Computed values

With HISS, we obtain for Ag5IrSc6 (space group #71) a density of states N(E) averaged over approximately EF ± 0.4 eV of 0.517 states/eV per atom.
Calculations on CrMo2N4Nb (space group #156) with DFT-LDA yield a density of states N(E) averaged over approximately EF ± 0.4 eV of 0.525 states/eV per atom.
With r²SCAN0, we obtain for FeLa2LiO6 (space group #148) (remark: not the ground state) a calculated widest band gap in the vicinity of the Fermi level of 3.443 eV, a calculated energy of the lowest unoccupied state relative to the highest occupied state of 3.443 eV and a maximum spin magnetic moment on a single atom of 2.840 Bohr magnetons.
With PET-OMat-S (machine-learned potential), we obtain for substitutional Ni on the Zn site (Ni_Zn) (4-fold site) in AlCaZn3 (space group #107) (1 of 15 replaced) a substitutional energy of -0.10 eV.
With r²SCAN+D3(BJ), we obtain for CdHgZnTe3 (space group P3m1) (remark: doubtful: it includes the strain energy of another functional's geometry) a formation energy from the elements of -0.38 eV/atom.
Calculations on Cu7GaSi2(100) (space group #139) (d_slab = 5.9 Å) with HSE06 hybrid DFT (remark: doubtful) yield a work function Φ of 4.51 eV.
With r2SCAN meta-GGA, we obtain for AgCl3Na2(100) (space group #139) (d_slab = 7.8 Å) a surface energy σ of 0.37 J m⁻².
With BEEF-vdW, we obtain for Ga2Mg6Pt(10-10) (space group #189) (d_slab = 6.7 Å) a calculated energy gap of 0.00 eV.
With DFT (PBEsol), we obtain for AgBaSn(001) (space group #198) (d_slab = 14.5 Å) a work function Φ of 3.28 eV.
With r2SCAN meta-GGA, we obtain for the (11-20) surface of Pt2AuCu (space group P63/mmc) (4.1 Å film) a surface energy σ of 1.85 J m⁻².
With HSE06 hybrid DFT, we obtain for Br5NiRb2(100) (space group #107) (d_slab = 11.1 Å) a CBM depth below vacuum of 5.93 eV.
With r2SCAN meta-GGA, we obtain for SbScY(100) (space group #129) (d_slab = 6.4 Å) a surface energy σ of 1.23 J m⁻².
With r2SCAN meta-GGA, we obtain for FeCo3Ni2 (space group P3m1) a magnetic moment per atom of 1.60 μB/atom.
Calculations on a neutral vacancy on the Cd sublattice (V_Cd) (site 2 of 5) in Cd5S4Te2Zn (space group #156) (36-atom supercell, referenced to the pure elements) with PET-OMat-S (machine-learned potential) yield an E_f of 1.48 eV.
Calculations on HfNi2Si4Ti3 (space group #38) with MS-B86bl yield an atomic volume of 14.3 Å^3/atom.
Calculations on a neutral Mo-on-Hf antisite in Ba2HfMoO6 (space group Fm-3m) (40-atom cell) with DFT (PBEsol) yield a density of states N(E) averaged over approximately EF ± 0.4 eV of 0.331 states/eV per atom, a spin polarization near EF of 13.04 %, a net spin magnetisation per cell of 0.529 Bohr magnetons and a maximum spin magnetic moment on a single atom of 0.454 Bohr magnetons.